{"compound": "Cu2Hf3Zr", "space_group": "Cm", "method": "r2SCAN", "remark": "doubtful: it includes the strain energy of another functional's geometry", "CuZr2–CuHf2 mixing energy (C2/m endmembers as reference) [meV/atom]": 5.357}
{"compound": "(110)-oriented CrTi3ZrN5 surface", "space_group": "I4mm", "system": "d_slab = 4.3 Å", "method": "PBEsol", "avg. NN distance r_NN [angstrom]": 2.035, "vertical distance between the film's topmost and bottommost nuclei [angstrom]": 2.361, "shortest interatomic distance [angstrom]": 1.981}
{"compound": "Mo3NbS4Se4", "space_group": "P3m1", "system": "substitutional I on the Se site (site 1 of 4), on 1 of 12 sublattice sites", "method": "PBE+D3(BJ)", "mean density of states in a window of roughly ±0.4 eV centred on E_F [states/eV per atom]": 0.272}
{"compound": "BaH2", "space_group": "Pnma", "system": "(001) surface, 3.9 Å film", "method": "PBEsol", "vertical distance between the film's topmost and bottommost nuclei [angstrom]": 2.322, "shortest interatomic distance [angstrom]": 2.560}
{"compound": "(001)-oriented antimony(III) oxide surface", "space_group": "Pccn", "system": "d_slab = 8.1 Å", "method": "PBEsol+D3(BJ)", "remark": "doubtful: it includes the strain energy of another functional's geometry", "surface energy σ [J/m2]": 1.20}
{"compound": "rock-salt YSe", "space_group": "Fm-3m", "method": "PBEsol", "mean density of states in a window of roughly ±0.4 eV centred on E_F [states/eV per atom]": 0.495}
{"compound": "SnSb2Te4", "space_group": "R-3m", "system": "sheet, 2 layers", "method": "MS2", "computed energy band gap [eV]": 0.35}
{"compound": "PtGa", "system": "slab cut parallel to the (001) plane, thickness of about 8 Å, with substitution of the outermost Pt by Al", "method": "r2SCAN", "remark": "doubtful", "work function Φ [eV]": 4.16}
{"compound": "ZrTiCu2", "space_group": "Cm", "method": "r2SCAN", "remark": "doubtful: it includes the strain energy of another functional's geometry", "formation energy per atom [eV per atom]": -0.08}
{"compound": "Cd3Zn5S5Se3", "space_group": "Cm", "method": "PBE", "lattice parameter along the a axis [angstrom]": 27.47, "b-axis lattice constant [angstrom]": 4.022, "c [angstrom]": 7.042, "crystallographic density D_x [g/cc]": 4.678, "avg. NN distance r_NN [angstrom]": 2.428, "lattice parameter β (conventional cell) [°]": 104.4}
{"compound": "baddeleyite-type TiO2", "space_group": "P21/c", "system": "(010) surface, 9.7 Å film", "method": "PBEsol", "ionization potential (IP) [eV]": 4.16, "observed": "TiO2 (phase not stated): ionisation energy 7.3 eV"}
{"compound": "Y3ScIn4Al4N12", "space_group": "P3m1", "method": "SevenNet-0+D3(BJ) (machine-learned potential)", "formation energy per atom [eV per atom]": -0.92}
{"compound": "(11-20)-oriented CdSnTe3 surface", "space_group": "R3m", "system": "d_slab = 4.4 Å", "method": "PBE", "avg. NN distance r_NN [angstrom]": 2.863, "vertical distance between the film's topmost and bottommost nuclei [angstrom]": 2.692, "shortest interatomic distance [angstrom]": 2.792}
{"compound": "(010)-oriented tantala surface", "space_group": "Cmmm", "system": "d_slab = 13.0 Å", "method": "WC", "computed energy band gap [eV]": 0.97, "observed": "bulk Ta2O5 (phase not stated): band gap 4.0 eV (approximate)"}
{"compound": "(11-20)-oriented CaCuP surface", "space_group": "P63/mmc", "system": "d_slab = 6.0 Å", "method": "PBEsol", "computed direct band gap [eV]": 0.508}
{"compound": "NbSnS4", "system": "2D sheet", "method": "PET-MAD-S 1.6 (machine-learned potential)", "remark": "doubtful: the cell and its end members may not have kept one structure", "E_mix (reference: SnS2 and NbS2 sheets of the same type) [meV/atom]": 50.88}